{"compound": "SiCl4 on OH-terminated hexagonal La2O3(0001) with 10.0 OH per square nanometre", "system": "coverage 0.83 per nm², reacted: split into SiCl3 (on O) and Cl (on La), 1 Si-Cl bond opened", "method": "RPBE-D3//r2SCAN+rVV10", "remark": "not checked against measurements; one of several forms of this termination; the surface is metastable, as it has a lower form; other products may be lower", "reaction energy for chemisorption from the gas, with reaction at the surface (negative = exothermic) [eV]": -2.74}
{"compound": "HI on unpassivated CoSi2(111), Si-Co-Si trilayer-terminated", "system": "coverage 0.91 per nm², reacted: split into I (on Co and Si) and H (on Co), 1 I-H bond opened", "method": "RPBE", "remark": "not checked against measurements; other products may be lower", "reaction energy for chemisorption from the gas, with reaction at the surface (negative = exothermic) [eV]": -1.35}
{"compound": "HBr(ads) on clean Ru(0001)", "system": "coverage 0.99 per nm², reacted: split into Br (on Ru) and H (on Ru), 1 Br-H bond opened", "method": "vdW-DF2", "remark": "the same calculation in r2SCAN+rVV10 missed its lab check; other products may be lower", "reaction energy for chemisorption from the gas, with reaction at the surface (negative = exothermic) [eV]": -2.04}
{"compound": "Ta(NMe2)5 adsorbed on hydroxylated anatase TiO2(001), with 4.7 terminal OH per nm²", "system": "coverage 0.78 per nm², reacted: TaC10H31N5 (with H from the surface, on O)", "method": "rev-vdW-DF2//r2SCAN+rVV10", "remark": "not checked against measurements; the real surface's reconstruction is left out; other products may be lower", "reaction energy for chemisorption from the gas, with reaction at the surface (negative = exothermic) [eV]": -1.61}
{"compound": "AlHMe2 adsorbed on amorphous SiO2 with 4.1 OH per nm²", "system": "coverage 0.69 per nm², reacted: split into AlC2H6 (on O) and H (on Si), 1 Al-H bond opened", "method": "HSE06-D3//r2SCAN+rVV10", "remark": "the same calculation in r2SCAN+rVV10 missed its lab check; one small patch, and a learned potential made the glass; counts from the monomer, though the vapour can be largely dimers; the surface is metastable, as it has a lower form; other products may be lower", "reaction energy for chemisorption from the gas, with reaction at the surface (negative = exothermic) [eV]": -2.17}
{"compound": "Sn(NMe2)4 adsorbed on Si0.5Ge0.5(100)-(2×1), with one H on each dimer atom", "system": "coverage 0.82 per nm², reacted: split into SnC6H18N3 (on Ge) and C2H6N (on Si), 1 Sn-N bond opened", "method": "ωB97M-V//r2SCAN+rVV10", "remark": "not checked against measurements; one random arrangement of the alloy; other products may be lower", "reaction energy for chemisorption from the gas, with reaction at the surface (negative = exothermic) [eV]": -1.59}
{"compound": "BCl3 adsorbed on hydroxylated wurtzite ZnO(10-10), with 3.0 terminal OH, 3.0 bridging OH and 3.0 H2O per nm²", "system": "coverage 0.75 per nm², reacted: split into BOHCl2 (with OH from the surface, unbound) and Cl (on Zn), 1 B-Cl bond opened", "method": "HSE06-D3//r2SCAN+rVV10", "remark": "not checked against measurements; other products may be lower", "reaction energy for chemisorption from the gas, with reaction at the surface (negative = exothermic) [eV]": -2.04}
{"compound": "EtSH adsorbed on bare β-Ga2O3(010)", "system": "coverage 0.73 per nm², reacted: split into C2H5S (on Ga) and H (on O), 1 S-H bond opened", "method": "RPBE-D3//r2SCAN+rVV10", "remark": "not checked against measurements; the surface is metastable, as it has a lower form; other products may be lower", "reaction energy for chemisorption from the gas, with reaction at the surface (negative = exothermic) [eV]": -2.56}
{"compound": "In(CH3)3/Pt(111) (clean surface)", "system": "coverage 0.94 per nm², reacted: split into InCH3 (on Pt) and 2 × CH3 (on Pt), 2 In-C bonds opened", "method": "vdW-DF2", "remark": "the same calculation in r2SCAN+rVV10 missed its lab check", "reaction energy for chemisorption from the gas, with reaction at the surface (negative = exothermic) [eV]": -3.22}
{"compound": "SOCl2(ads) on clean Mo(110)", "system": "coverage 0.89 per nm², reacted: split into S (on Mo), O (on Mo) and 2 × Cl (on Mo), 1 S-O and 2 S-Cl bonds opened", "method": "rev-vdW-DF2", "remark": "the same calculation in r2SCAN+rVV10 missed its lab check", "reaction energy for chemisorption from the gas, with reaction at the surface (negative = exothermic) [eV]": -11.25}
{"compound": "trisilylamine adsorbed on bare monoclinic ZrO2(-111)", "system": "coverage 0.75 per nm², reacted: split into SiH3 (on O) and Si2NH6 (on Zr), 1 Si-N bond opened", "method": "rev-vdW-DF2//r2SCAN+rVV10", "remark": "not checked against measurements; other products may be lower", "reaction energy for chemisorption from the gas, with reaction at the surface (negative = exothermic) [eV]": -2.11}
{"compound": "atomic H adsorbed on 4H-SiC(0001), with one H on each top Si atom", "system": "coverage 1.02 per nm², reacted: H2 (with H from the surface, unbound)", "method": "ωB97M-V//r2SCAN+rVV10", "remark": "not checked against measurements; other products may be lower", "reaction energy for chemisorption from the gas, with reaction at the surface (negative = exothermic) [eV]": -0.53}
{"compound": "adsorbed SiH2 on clean RuAl(110)", "system": "coverage 1.00 per nm², reacted: split into SiH (on Ru) and H (on Ru), 1 Si-H bond opened", "method": "RPBE", "remark": "the same calculation in r2SCAN+rVV10 missed its lab check; other products may be lower", "reaction energy for chemisorption from the gas, with reaction at the surface (negative = exothermic) [eV]": -4.23}
{"compound": "H2O2 on Si(100)-(2×1) with each dimer atom capped by a single F", "system": "coverage 0.85 per nm², reacted: split into 2 × OH (on Si), 1 O-O bond opened", "method": "rev-vdW-DF2//r2SCAN+rVV10", "remark": "not checked against measurements; other products may be lower", "reaction energy for chemisorption from the gas, with reaction at the surface (negative = exothermic) [eV]": -5.58}
{"compound": "NH2 on Ge(100)-(2×1) bearing an OH–H pair on every dimer in the same-side (non-alternating) arrangement along the row", "system": "coverage 0.78 per nm², reacted: NH3 (with H from the surface, unbound)", "method": "rev-vdW-DF2//r2SCAN+rVV10", "remark": "not checked against measurements; other products may be lower", "reaction energy for chemisorption from the gas, with reaction at the surface (negative = exothermic) [eV]": -2.54}
{"compound": "AlMe2(OiPr) adsorbed on β-Si3N4(0001) with 6.0 F and 6.0 NH per nm²", "system": "coverage 0.67 per nm², reacted: split into AlC4H10OF (with F from the surface, on F) and CH3 (on Si), 1 Al-C bond opened", "method": "HSE06-D3//r2SCAN+rVV10", "remark": "not checked against measurements; counts from the monomer, though the vapour can be largely dimers; other products may be lower", "reaction energy for chemisorption from the gas, with reaction at the surface (negative = exothermic) [eV]": -1.43}